Calculated properties

compound, case, functional, remark, result
reaction H2* → 2 H* on Al/Ni-terminated NiAl(110) precovered with 7.5 Al(CH3) per nm², slab cell with a surface area of 0.94 nm², r2SCAN+rVV10//rev-vdW-DF2, "the same calculation in rev-vdW-DF2 missed its lab check on clean surfaces' barriers; the layer rearranges into a higher form than its reference, and a lower one may exist; a lower path, on which other bonds change too, may exist; DFT didn't follow the whole path", "activation energy from the adsorbed reactant 1.32 eV; reverse activation barrier from the separately adsorbed products 1.66 eV; TS energy vs. gas-phase reactant 1.28 eV; coverage-induced shift of the transition-state energy from its clean-surface value, both relative to the gas phase 1.30 eV"
splitting of Si3H8* into SiH3SiH2* and SiH3* on the TaSi2(10-12) surface with silicon as the outermost layer, -, optB88-vdW//rev-vdW-DF2, "the same calculation in rev-vdW-DF2 missed its lab check; the barrier may be too low, as DFT didn't follow the whole path; it probably has a faster way to split; an earlier saddle may be higher", activation energy from the adsorbed reactant 0.14 eV; TS energy vs. gas-phase reactant -0.87 eV
reaction Ru(chd)(CO)3* → Ru(chd)(CO)2* + CO* on Ru(0001) precovered with 1.3 chd per nm², "1.59 nm² cell, chd: 1,3-cyclohexadiene", RPBE//rev-vdW-DF2, the search may have missed a lower arrangement of the layer, "activation energy from the adsorbed reactant 0.22 eV; TS energy vs. gas-phase reactant -0.63 eV; coverage-induced shift of the transition-state energy from its clean-surface value, both relative to the gas phase 0.43 eV"
hydrogen transfer from HCN* to the Sc/Si-terminated ScSi(010) surface (c < a < b axis convention) to give CN* and H*, -, optB88-vdW//rev-vdW-DF2, the same calculation in rev-vdW-DF2 missed its lab check; the program warned about an electronic state, activation energy from the adsorbed reactant 0.59 eV; TS energy vs. gas-phase reactant -1.27 eV
the reaction cyclo[C(CHCH2)CCCHCH]* → cyclo[C(CHCH)CCCHCH]* + H* on Si-terminated NiSi2(111), -, rev-vdW-DF2, this method missed its lab check, activation energy from the adsorbed reactant 1.24 eV
reaction CCCC* → 2 C2* on Ni-terminated δ-Ni2Si(100) (axes b < a < c), -, r2SCAN+rVV10//rev-vdW-DF2, the same calculation in rev-vdW-DF2 missed its lab check, activation energy from the adsorbed reactant 0.88 eV
elementary step CH3C(CH2)C(CH2)CH2* → CH2C(CH2)C(CH2)CH2* + H* on the Ru/Si-terminated (110) surface of RuSi in the CsCl structure type, -, r2SCAN+rVV10//rev-vdW-DF2, the same calculation in rev-vdW-DF2 missed its lab check, activation energy from the adsorbed reactant 1.05 eV
Rh(c-C(CHCH3)CHCHCHCH)* → Rh* + c-C(CHCH3)CHCHCHCH* on Rh(211), -, optB88-vdW//rev-vdW-DF2, "the same calculation in rev-vdW-DF2 missed its lab check; close to its periodic image, so may depend on the cell's size", activation energy from the adsorbed reactant 0.46 eV
CH3NCH(O)O* → CH3NCHO* + O* on Cu(111), -, RPBE//rev-vdW-DF2, -, activation energy from the adsorbed reactant 0.12 eV
Ir(111) surface reaction CpH_ads → Cp_ads + H_ads, -, rev-vdW-DF2, this method missed its lab check, activation energy from the adsorbed reactant 0.58 eV; TS energy vs. gas-phase reactant -1.90 eV
reaction NH3* → NH2* + H* on Si-terminated ZrSi2(021) (axes c < a < b), -, RPBE//rev-vdW-DF2, -, activation energy from the adsorbed reactant 1.00 eV; TS energy vs. gas-phase reactant 0.49 eV
the reaction Al(CH3CH(CH2)CH3)2(Me-amd)* → Al(CH3CH(CH2)CH3)(Me-amd)* + CH3CH(CH2)CH3* on Al/Ir-terminated IrAl(110), "Me-amd: N,N'-dimethylacetamidinate", r2SCAN+rVV10//rev-vdW-DF2, the same calculation in rev-vdW-DF2 missed its lab check, activation energy from the adsorbed reactant 0.34 eV; TS energy vs. gas-phase reactant -2.34 eV